Calculated properties

r²SCAN+rVV10 gives Fm-3m InTe(111) on P63/mcm Y5Si3(0001) a work of separation of 2.38 J/m², a shortest distance across of 2.97 Å and a contact potential of 2.58 eV.

r²SCAN+rVV10 gives a film of FeSn2(110) on Hf(0001) a work of separation of 3.21 J/m², a shortest distance across of 2.82 Å and a contact potential of -0.314 eV.

HSE06 with r²SCAN's spin-orbit shift predicts that a bilayer with BiOCl on top of SnS has a calculated lower sheet's gap of 2.13 eV and a calculated upper sheet's gap of 3.51 eV.

r²SCAN+rVV10 predicts that a film of Mg2Si(111) on GaAs(110) has a work of separation of 0.686 J/m², a shortest distance across of 2.53 Å and an interface dipole of -1.29 eV.

r²SCAN+rVV10 gives a film of IrO2(100) on CaGe2O5(100) a shortest distance across of 1.86 Å and an interface dipole of 0.956 eV.

r²SCAN+rVV10 predicts that a film of Na(100) on CrB4(100), lattice match 4 has a work of separation of 1.88 J/m², a shortest distance across of 2.38 Å and a contact potential of -1.76 eV.

r²SCAN+rVV10 gives a film of BaS(100) on t-ZrO2(001) a work of separation of 0.630 J/m², a shortest distance across of 2.59 Å and an interface dipole of -1.14 eV.

r²SCAN+rVV10 predicts that a film of PdGa(100) on YCu5(10-10) has a work of separation of 2.77 J/m², a shortest distance across of 2.31 Å and a contact potential of 1.29 eV.

r²SCAN+rVV10 predicts that a film of VFeSb(110) on SnO2(100) has a work of separation of 2.59 J/m², a shortest distance across of 1.78 Å and an interface dipole of -1.55 eV.

r²SCAN+rVV10 with HSE06 band edges predicts that a Hf3Si2(100) contact on CaCl2(010) (remark: this method failed a lab check: a barrier's change between two metals on one substrate) has an electron barrier of 1.86 eV and a hole barrier of 5.18 eV.

r²SCAN+rVV10 with HSE06 band edges gives P4/mmm TiAl(110) on Fdd2 Ba3P4(110) (remark: this method failed a lab check: a barrier's change between two metals on one substrate) an electron barrier of 0.390 eV and a hole barrier of 0.680 eV.

r²SCAN+rVV10 gives a film of SiC(110) (F-43m) on ScPdSb(110) a work of separation of 2.28 J/m², a shortest distance across of 2.21 Å and an interface dipole of 1.10 eV.